DFT results

| formula | symmetry | functional | remark | result |
|---|---|---|---|---|
| AlGaS2Se | Cm | PBEsol | - | lowest zone-center optical phonon frequency (negative if imaginary) 45.34 cm⁻¹ |
| Cr8Ru | I4/mmm | PBEsol | - | atomic volume 11.4 Å^3/atom |
| Sc5In3 | Cmmm | r2SCAN | doubtful: it relaxed to a cell whose proportions differ from the given one's by over 8% | bulk elastic modulus 60 GPa |
| NiAg2CuIn2 | P3m1 | PBEsol | - | average DOS within approximately ±0.2 eV of the Fermi level 0.323 states/eV per atom |
| ScZr2Ag3Al3 | Amm2 | r2SCAN+SOC | - | average DOS within approximately ±0.2 eV of the Fermi level 0.487 states/eV per atom |
| Nb6NiGa | Pm-3 | r2SCAN | - | atomic volume 16.7 Å^3/atom |
| BaKBiTe3 | P2_1/m | r2SCAN | - | atomic volume 39.9 Å^3/atom |
| hafnium disulfide | P6_3/mmc | HSEsol | - | computed minimum direct band gap 1.765 eV |